Computed values

Q: What does TASK give for interstitial O near the interfaces of HfO₂ over SiO₂ on Si(001) (0.1 Å into the amorphous SiO2 from interface 2, the first interface of SiO2 with HfO2, bonded to 1 Hf + 1 O + 1 Si at charge 0, bonded to 1 Hf + 1 Si at charge -2) (remark: one site in one model; one charge is only metastable; its depth differs with its charge; the same calculation in HSE06 missed its lab check)?
A: The Fermi energy relative to the Si VBM at which charge states 0 and -1 are equally stable is -0.98 eV.

Q: What does r²SCAN give for P on Si's site with added H near the interface of Si4O5N2 on Si(001) (1.0 Å into the Si from interface 1) (remark: one site in one model; a metastable level in HSE06; the same calculation in HSE06 missed its lab check)?
A: The Fermi energy relative to the Si VBM at which charge states +2 and +1 are equally stable is 0.07 eV.

Q: What does r²SCAN give for a Si dangling bond (backed by two O and one Si) with added S near the interface of SiO2 on Si(110) (a-SiO₂ side of interface 1, d = 1.4 Å) (remark: one site in one model; one charge is only metastable; a lower structure may be missing; the passivant also bonds to other atoms; the same calculation in HSE06 missed its lab check)?
A: The Fermi energy relative to the Si VBM at which charge states +1 and -1 are equally stable is -0.12 eV and the Fermi energy relative to the Si VBM at which charge states 0 and -1 are equally stable is -0.29 eV.

Q: What does HISS give for interstitial hydrogen near the interface between Si₃N₄ and Si(001) (1.5 Å inside a-Si₃N₄ from interface 2, coordinated by 1 N (q = +1) or 1 Si (q = -1)) (remark: one site in one model; a metastable level in HSE06; the H stays a proton, with its electrons on the stack's own atoms; its depth differs with its charge; the same calculation in HSE06 missed its lab check)?
A: The Fermi energy relative to the Si VBM at which charge states 0 and -1 are equally stable is 0.71 eV.

Task: estimate the HSE result for near-interfacial oxygen vacancy in the Si₂N₂O/Si(001) system (interface 1, depth 4.0 Å into a-Si₂N₂O, 2 silicon neighbors) (remark: one site in one model; a metastable level; this method missed its lab check).
Answer: Fermi energy relative to the Si VBM at which charge states +2 and +1 are equally stable 0.28 eV, trap depth below the Si conduction band, +2/+1 transition 0.85 eV, +2/+1 CTL referenced to the VBM of amorphous Si₂N₂O 1.92 eV and trap depth below the conduction band of amorphous Si₂N₂O, +2/+1 transition 3.09 eV